[r2SCAN+rVV10] ScSbTe [Pnma]: Vzz(Sc) = -1.53 ×10²¹ V/m², EFG asymmetry (Sc) = 0.40, Sc quadrupolar coupling constant CQ (absolute value) = 8.13 MHz, highest zero-field quadrupole resonance frequency of the Sc nuclei = 1.71 MHz, Vzz(Sb) = -34.6 ×10²¹ V/m², EFG asymmetry (Sb) = 0.02
[r2SCAN+rVV10] tetragonal Cs2EuI2Cl2 [I4/mmm]: Vzz(Cl) = 1.76 ×10²¹ V/m², EFG asymmetry (Cl) = 0.62, Cl quadrupolar coupling constant CQ (absolute value) = 3.49 MHz, highest zero-field quadrupole resonance frequency of the Cl nuclei = 1.85 MHz
[DFT (r2SCAN)] monoclinic MgIr [C2/m]: Vzz(Mg) = -1.35 ×10²¹ V/m², EFG asymmetry (Mg) = 0.30, Mg quadrupolar coupling constant CQ (absolute value) = 6.49 MHz, highest zero-field quadrupole resonance frequency of the Mg nuclei = 1.91 MHz
[DFT (r2SCAN)] orthorhombic Y11Co4In9 [Cmmm]: Vzz(Co) = 1.03 ×10²¹ V/m², EFG asymmetry (Co) = 0.82, Co quadrupolar coupling constant CQ (absolute value) = 10.5 MHz, highest zero-field quadrupole resonance frequency of the Co nuclei = 2.09 MHz